formula & case & theory & remark & result \\
\hline
Si3Ge (P-4m2) with Ti on 2.08% of the Si sites (7.5×10²⁰ cm⁻³) & ordered alloy, periodic array of neutral dopants, site beside 2 Si and 2 Ge, at the undoped r2SCAN lattice, no spin-orbit coupling & LAK on r²SCAN geometries & not checked against measurements & shift of the valence band edge on doping (aligned at the host's cores) -0.107 eV; spectral weight kept by the valence band edge 90 %; share of the valence band edge on Ti 13 %; shift of the conduction band edge on doping (aligned at the host's cores) 0.049 eV; spectral weight kept by the conduction band edge 88 %; share of the conduction band edge on Ti 1.9 % \\
α-Ga2O3 (R-3c) with Mo/(Mo+Ga) = 6.25% (2.6×10²¹ cm⁻³) & periodic charge-neutral doping, pristine r2SCAN lattice constants, SOC not included & HSE06 on r²SCAN geometries & not checked against measurements & shift of the valence band edge on doping (aligned at the host's cores) -0.085 eV; spectral weight kept by the valence band edge 94 %; share of the valence band edge on Mo 0.3 %; spin splitting of the valence band edge (minority minus majority) 0.032 eV; shift of the conduction band edge on doping (aligned at the host's cores) 0.207 eV; spectral weight kept by the conduction band edge 95 % \\
InGaZnO4:W (R3m) at a doping concentration of 4.9×10²⁰ cm⁻³ (4% of Ga replaced) & Ga–Zn layer-segregated crystal, periodically repeated neutral dopant, fixed undoped r2SCAN cell, 3m-symmetric site, no spin–orbit coupling & LAK on r²SCAN geometries & not checked against measurements; another form is close in energy, and other methods may prefer it & shift of the valence band edge on doping (aligned at the host's cores) -0.017 eV; spectral weight kept by the valence band edge 96 %; share of the valence band edge on W 0.1 %; spin splitting of the valence band edge (minority minus majority) 0.005 eV; shift of the conduction band edge on doping (aligned at the host's cores) 0.008 eV; spectral weight kept by the conduction band edge 99 % \\
Si-substituted BAs (F-43m, 1.56% Si occupancy on the As site, 5.7×10²⁰ cm⁻³) & periodic charge-neutral doping, pristine r2SCAN lattice constants, SOC not included & TASK on r²SCAN geometries & not checked against measurements & shift of the valence band edge on doping (aligned at the host's cores) 0.075 eV; spectral weight kept by the valence band edge 98 %; share of the valence band edge on Si 1.6 %; shift of the conduction band edge on doping (aligned at the host's cores) 0.033 eV; spectral weight kept by the conduction band edge 100 %; share of the conduction band edge on Si 0.4 % \\
diamond-cubic Si (Fd-3m) with 3.12% of its atoms replaced by S (1.5×10²¹ cm⁻³) & periodic charge-neutral doping, pristine r2SCAN lattice constants, SOC not included & HSE06 on r²SCAN geometries & not checked against measurements; its carriers are neither clearly free nor bound & shift of the valence band edge on doping (aligned at the host's cores) -0.188 eV; spectral weight kept by the valence band edge 92 %; share of the valence band edge on S 2.8 % \\
Sc-substituted InAs (F-43m, 3.12% Sc occupancy on the In site, 5.6×10²⁰ cm⁻³) & neutral dopants in a periodic supercell, lattice constants fixed at the undoped r2SCAN+rVV10 values, without SOC & r²SCAN & not checked against measurements & shift of the valence band edge on doping (aligned at the host's cores) -0.073 eV; spectral weight kept by the valence band edge 95 %; share of the valence band edge on Sc 3.1 %; shift of the conduction band edge on doping (aligned at the host's cores) 0.098 eV; spectral weight kept by the conduction band edge 95 %; share of the conduction band edge on Sc 0.5 % \\
ZnO (space group P63mc) with 1.39% Mo occupancy of the Zn sites (5.9×10²⁰ Mo atoms per cm³) & periodic doping, neutral charge state, lattice vectors held at pristine r2SCAN values, 3m symmetry at the dopant, SOC off & TASK on r²SCAN geometries & not checked against measurements & shift of the valence band edge on doping (aligned at the host's cores) -0.011 eV; spectral weight kept by the valence band edge 91 %; share of the valence band edge on Mo 0.1 %; spin splitting of the valence band edge (minority minus majority) 0.002 eV; shift of the conduction band edge on doping (aligned at the host's cores) -0.062 eV; spectral weight kept by the conduction band edge 98 % \\
N-substituted InAs (F-43m, 1.56% N occupancy on the As site, 2.8×10²⁰ cm⁻³) & neutral dopants in a periodic supercell, lattice constants fixed at the undoped r2SCAN+rVV10 values, without SOC & TASK on r²SCAN geometries & not checked against measurements & shift of the valence band edge on doping (aligned at the host's cores) -0.014 eV; spectral weight kept by the valence band edge 97 %; share of the valence band edge on N 0.6 %; shift of the conduction band edge on doping (aligned at the host's cores) -0.220 eV; spectral weight kept by the conduction band edge 84 %; share of the conduction band edge on N 2.7 % \\
MgZnO2 (Pmc21) with Ga on 3.12% of the Mg sites (6.6×10²⁰ cm⁻³) & ordered alloy, periodic array of neutral dopants, at the undoped r2SCAN lattice, no spin-orbit coupling & TASK on r²SCAN geometries & not checked against measurements & shift of the valence band edge on doping (aligned at the host's cores) -0.014 eV; spectral weight kept by the valence band edge 97 %; share of the valence band edge on Ga 0.0 %; shift of the conduction band edge on doping (aligned at the host's cores) -0.150 eV; spectral weight kept by the conduction band edge 97 %; share of the conduction band edge on Ga 3.0 % \\
crystalline AlSb (F-43m) containing 6.25 Sn_Al impurities per hundred Al sites (1.1×10²¹ cm⁻³) & neutral dopants in a periodic supercell, lattice constants fixed at the undoped r2SCAN+rVV10 values, without SOC & TASK on r²SCAN geometries & not checked against measurements & shift of the valence band edge on doping (aligned at the host's cores) -0.032 eV; spectral weight kept by the valence band edge 98 %; share of the valence band edge on Sn 1.8 %; spin splitting of the valence band edge (minority minus majority) 0.026 eV \\
oxygen-doped 2H-MoS2 (P63/mmc) at a doping concentration of 2.3×10²¹ cm⁻³ (6.25% of S sites) & layered crystal in bulk form, neutral dopant superlattice, r2SCAN+rVV10 cell parameters of the undoped host, SOC excluded & HSE06 on r²SCAN+rVV10 geometries & not checked against measurements & shift of the valence band edge on doping (aligned at the host's cores) 0.069 eV; spectral weight kept by the valence band edge 93 %; share of the valence band edge on O 4.8 %; shift of the conduction band edge on doping (aligned at the host's cores) 0.090 eV; spectral weight kept by the conduction band edge 95 %; share of the conduction band edge on O 1.3 % \\
GaAlAs2:Mg (P-4m2, 12.5% of Ga sites, [Mg] = 1.4×10²¹ cm⁻³) & ordered alloy, periodically repeated neutral dopants, lattice constants fixed at the undoped r2SCAN values, no SOC & TASK on r²SCAN geometries & not checked against measurements & shift of the valence band edge on doping (aligned at the host's cores) 0.084 eV; spectral weight kept by the valence band edge 96 %; share of the valence band edge on Mg 0.7 %; shift of the conduction band edge on doping (aligned at the host's cores) 0.235 eV; spectral weight kept by the conduction band edge 85 %; share of the conduction band edge on Mg 0.4 % \\
crystalline InP (F-43m) containing 6.25 Hg_In impurities per hundred In sites (1.2×10²¹ cm⁻³) & neutral dopants in a periodic supercell, lattice constants fixed at the undoped r2SCAN+rVV10 values, without SOC & HSE06 on r²SCAN geometries & not checked against measurements & shift of the valence band edge on doping (aligned at the host's cores) 0.189 eV; spectral weight kept by the valence band edge 94 %; share of the valence band edge on Hg 5.0 %; shift of the conduction band edge on doping (aligned at the host's cores) 0.044 eV; spectral weight kept by the conduction band edge 100 %; share of the conduction band edge on Hg 2.4 % \\
orthorhombic Pmc2₁ MgZnO2 with Si at 1.3×10²¹ cm⁻³ on 6.25% of Mg sites & ordered alloy, periodically repeated neutral dopants, lattice constants fixed at the undoped r2SCAN values, no SOC & LAK on r²SCAN geometries & not checked against measurements & shift of the valence band edge on doping (aligned at the host's cores) -0.064 eV; spectral weight kept by the valence band edge 87 %; share of the valence band edge on Si 0.1 %; shift of the conduction band edge on doping (aligned at the host's cores) -0.177 eV; spectral weight kept by the conduction band edge 96 %; share of the conduction band edge on Si 1.3 % \\
Mg-substituted AlSb (F-43m, 3.12% Mg occupancy on the Al site, 5.4×10²⁰ cm⁻³) & neutral dopants in a periodic supercell, lattice constants fixed at the undoped r2SCAN+rVV10 values, without SOC & HSE06 on r²SCAN geometries & not checked against measurements & shift of the valence band edge on doping (aligned at the host's cores) 0.082 eV; spectral weight kept by the valence band edge 96 %; share of the valence band edge on Mg 0.4 %; shift of the conduction band edge on doping (aligned at the host's cores) 0.042 eV; spectral weight kept by the conduction band edge 98 %; share of the conduction band edge on Mg 0.3 % \\